Computed values

Formula  Symmetry  Case  Functional  Result
MnAu4  I4/m, #87  at the lattice parameters of TiAu4  PET-OMat-S (machine-learned potential)  frequency of the lowest Γ-point optical mode (negative values denote imaginary frequencies) 58.06 cm^-1
HfSi3C4  P-4m2  -  PBEsol  electron band mass 0.38 m_e